{"compound": "Al(hfac)(CH3) adsorbed on Rh(211)", "system": "hfac: hexafluoroacetylacetonate", "method": "rev-vdW-DF2", "shortest Al–Rh bond length between adsorbate and surface [Å]": 2.39, "shortest C–Rh bond length between adsorbate and surface [Å]": 2.10, "Al-C bond length of the adsorbed species [Å]": 2.28, "Al-O bond length of the adsorbed species [Å]": 1.82, "O-C bond length of the adsorbed species [Å]": 1.34, "longest C–C bond in the adsorbed species [Å]": 1.53}
{"compound": "AlH2(acac)* on Al–Rh-terminated RhAl(110)", "system": "acac: acetylacetonate", "method": "rev-vdW-DF2", "shortest Al–Rh bond length between adsorbate and surface [Å]": 2.44, "nearest-neighbor distance from adsorbate Al to surface Al [Å]": 2.97, "shortest H–Rh bond length between adsorbate and surface [Å]": 1.65, "longest C–C bond in the adsorbed species [Å]": 1.49, "Al-O bond length of the adsorbed species [Å]": 1.83, "C-O bond length of the adsorbed species [Å]": 1.30}